Within DD-PBE0 on HSE06 geometries, C replacing O complexed with Hf replacing Zr in monoclinic zirconium(IV) oxide (charge -1, spin 1/2, on the O site with 4 Zr at a mean 2.21 Å, about C1 symmetry, nucleus: Zr with 6 O at 2.06 to 2.33 Å and 1 C at 2.19 Å, 2.19 Å from the atom with the most spin) (remark: this charge is never the stable one; the isotropic part is numerically unsure by about 3 MHz; the isotropic part lacks core polarization) is found to have an isotropic hyperfine parameter a for zirconium-91 of -35.3 MHz.